DFT results

vacuum-separated ZrO₂ (101) slab containing 12 cation planes and constructed from the non-centrosymmetric orthorhombic structure (space group Pca2_1), polar axis c, 1×2 cell, with 1 × (O²⁻ added on the positive face and O²⁻ taken off on the negative face) per 74 Å² cell by r2SCAN+rVV10 (remark: not checked against measurements) → change from the bulk in the spacing between cation layers 1 and 2 (counted from the polarization's positive face) -19.3 %, change from the bulk in the spacing between cation layers 2 and 3 (counted from the polarization's positive face) 7.6 %, change from the bulk in the spacing between cation layers 3 and 4 (counted from the polarization's positive face) -1.8 %, change from the bulk in the spacing between cation layers 4 and 5 (counted from the polarization's positive face) 0.0 %, change from the bulk in the spacing between cation layers 5 and 6 (counted from the polarization's positive face) -0.2 %, change from the bulk in the spacing between cation layers 6 and 7 (counted from the polarization's positive face) 0.2 %
free-standing (111) slab of monoclinic (P21/c) Hf₀.₅Zr₀.₅O₂ with 3 cation layers, Hf and Zr in alternate planes, with 4 × (O replaced by 2 F) on each face per 49 Å² cell by r2SCAN+rVV10 (remark: not checked against measurements) → change from the bulk in the spacing between cation layers 1 and 2 (counted from the surface, mean of both faces) 2.9 %
(0001)-cut slab of B4 (wurtzite, P63mc) AlN with 4 cationic layers and vacuum on both sides, bare, faces named by its polarization as cut by r2SCAN+rVV10 (remark: this method missed its lab check; the film left that phase as it relaxed, and what it became depends on the search) → change from the bulk in the spacing between cation layers 1 and 2 (counted from the polarization's positive face) -15.0 %, change from the bulk in the spacing between cation layers 2 and 3 (counted from the polarization's positive face) -11.0 %, change from the bulk in the spacing between cation layers 3 and 4 (counted from the polarization's positive face) -15.0 %
free-standing (001) slab of monoclinic (P21/c) HfO₂ with 8 cation layers, with 2 H2O taken up on each face per 26 Å² cell by r2SCAN+rVV10 (remark: not checked against measurements) → change from the bulk in the spacing between cation layers 1 and 2 (counted from the surface, mean of both faces) 1.0 %, change from the bulk in the spacing between cation layers 2 and 3 (counted from the surface, mean of both faces) 0.1 %, change from the bulk in the spacing between cation layers 3 and 4 (counted from the surface, mean of both faces) 0.2 %, change from the bulk in the spacing between cation layers 4 and 5 (counted from the surface, mean of both faces) 0.1 %
freestanding (001)-oriented film of θ-phase Al₂O₃ (C2/m, 6 cation layers thick), indexed on a 11.8 × 2.9 × 5.6 Å cell, 2×1 cell, with 2 HF taken up on each face per 34 Å² cell by r2SCAN+rVV10 (remark: not checked against measurements) → change from the bulk in the spacing between cation layers 1 and 2 (counted from the surface, mean of both faces) 0.0 %, change from the bulk in the spacing between cation layers 2 and 3 (counted from the surface, mean of both faces) 0.1 %, change from the bulk in the spacing between cation layers 3 and 4 (counted from the surface, mean of both faces) 0.0 %
4-cation-layer free-standing (100) slab of α-PbO₂-structured TiO₂ (Pbcn), indexed on a 4.5 × 5.5 × 4.9 Å cell, bare by r2SCAN+rVV10 (remark: this method missed its lab check) → change from the bulk in the spacing between cation layers 1 and 2 (counted from the surface, mean of both faces) -1.4 %, change from the bulk in the spacing between cation layers 2 and 3 (counted from the surface, mean of both faces) -0.9 %
unsupported (101) slab of rutile SnO₂ (space group P42/mnm) containing 6 cation layers, with 1 × (O replaced by NH) on each face per 27 Å² cell by r2SCAN+rVV10 (remark: not checked against measurements) → change from the bulk in the spacing between cation layers 1 and 2 (counted from the surface, mean of both faces) -1.5 %, change from the bulk in the spacing between cation layers 2 and 3 (counted from the surface, mean of both faces) 0.4 %, change from the bulk in the spacing between cation layers 3 and 4 (counted from the surface, mean of both faces) -0.2 %
(100)-cut slab of B1-MgO (Fm-3m) with 8 cationic layers and vacuum on both sides, 2×2 cell, with 1 H2O taken up on each face per 35 Å² cell by r2SCAN+rVV10 (remark: not checked against measurements) → change from the bulk in the spacing between cation layers 1 and 2 (counted from the surface, mean of both faces) -0.6 %, change from the bulk in the spacing between cation layers 2 and 3 (counted from the surface, mean of both faces) 0.3 %, change from the bulk in the spacing between cation layers 3 and 4 (counted from the surface, mean of both faces) -0.1 %, change from the bulk in the spacing between cation layers 4 and 5 (counted from the surface, mean of both faces) 0.1 %
free-standing (010) nanosheet of β-Ga₂O₃ (C2/m) containing 9 layers of cations, indexed on a 12.2 × 3.0 × 5.8 Å cell, bare by r2SCAN+rVV10 (remark: this method missed its lab check) → change from the bulk in the spacing between cation layers 1 and 2 (counted from the surface, mean of both faces) 0.2 %, change from the bulk in the spacing between cation layers 2 and 3 (counted from the surface, mean of both faces) -0.4 %, change from the bulk in the spacing between cation layers 3 and 4 (counted from the surface, mean of both faces) 0.5 %, change from the bulk in the spacing between cation layers 4 and 5 (counted from the surface, mean of both faces) -0.1 %
a free-standing (11-20) film of 3 cation layers cut from hexagonal (P-3m1) La2O3, indexed on a 3.9 × 3.9 × 6.1 Å cell, bare by r2SCAN+rVV10 (remark: this method missed its lab check) → change from the bulk in the spacing between cation layers 1 and 2 (counted from the surface, mean of both faces) -3.3 %
a free-standing (100) film of 8 cation layers cut from cubic (fluorite, Fm-3m) CeO2, bare by r2SCAN+rVV10 (remark: this method missed its lab check) → change from the bulk in the spacing between cation layers 1 and 2 (counted from the surface, mean of both faces) 1.2 %, change from the bulk in the spacing between cation layers 2 and 3 (counted from the surface, mean of both faces) 0.3 %, change from the bulk in the spacing between cation layers 3 and 4 (counted from the surface, mean of both faces) 0.1 %, change from the bulk in the spacing between cation layers 4 and 5 (counted from the surface, mean of both faces) 0.0 %
a free-standing (10-10) film of 6 cation layers cut from wurtzite (P63mc) ZnO, 2×1 cell, with 2 × (O replaced by 2 F) on each face per 34 Å² cell by r2SCAN+rVV10 (remark: not checked against measurements) → change from the bulk in the spacing between cation layers 1 and 2 (counted from the surface, mean of both faces) 9.5 %, change from the bulk in the spacing between cation layers 2 and 3 (counted from the surface, mean of both faces) -0.3 %, change from the bulk in the spacing between cation layers 3 and 4 (counted from the surface, mean of both faces) 0.0 %